Calculated properties

[r2SCAN] HfNbO3N (P21): computed band gap = 2.88 eV
[HSE06] InSb3(PO4)6 (Pc): computed band gap = 4.93 eV
[r2SCAN] thortveitite (Sc2Si2O7) (C2/m): computed band gap = 4.95 eV
[r2SCAN] Zr9In4C6 (P63/mmc): computed band gap = 0.00 eV
[G0W0 with spin-orbit coupling] LiBiSe2 (Fd-3m): computed band gap = 1.55 eV
[G0W0 with spin-orbit coupling] ZnS (R3m): computed band gap = 3.72 eV [measured: ZnS (phase not stated): band gap 3.6 eV (bulk)]
[HSE06] ScRuCuTe (F-43m): computed band gap = 0.00 eV
[PBEsol] YRhAuSi (Cmcm): computed band gap = 0.00 eV